Simulation summary

We ran one-shot HSE06 on r2SCAN+rVV10 orbitals and geometries on a free-standing (111) film of 5 cation layers cut from polar orthorhombic (Pca21) HfO2 (polar axis c, with 5 H2O taken up on each face per 45 Å² cell) (remark: this method missed its lab check; some molecules are loosely bound and turn easily; sensitive to the arrangement of H; the k-mesh can miss a band edge) and found that its bulk-referenced IP on the positive side of the polarization is 5.88 eV and its bulk-based ionization potential (IP) of the negative polar face is 9.09 eV.

When a free-standing (-111) film of 2 cation layers cut from monoclinic (P21/c) Hf0.5Zr0.5O2 (Hf and Zr in alternate planes, bare) is calculated with r2SCAN+rVV10 (remark: not checked against measurements; the k-mesh can miss a band edge), the depth of the valence band maximum below the higher of the two surface vacuum levels is 6.80 eV, the lower of the two faces' vacuum levels minus the valence band edge energy is 6.75 eV, the electron affinity E_ea of the termination with the higher vacuum energy is 2.56 eV, the lower-vacuum-level-side electron affinity is 2.50 eV and the calculated electronic band gap (counting any surface states) is 4.2 eV.

When a slab model of the tetragonal ZrO2 (110) surface (P42/nmc, free-standing, 6 cation layers) (indexed on a 3.6 × 3.6 × 5.2 Å cell, with 2 H2O taken up on each face per 26 Å² cell) is calculated with r2SCAN+rVV10 (remark: not checked against measurements; sensitive to the arrangement of H; the k-mesh can miss a band edge), the two-surface average ionization energy (IE) is 5.97 eV, the electron affinity χ (two-surface average) is 1.33 eV and the calculated electronic band gap (counting any surface states) is 4.7 eV.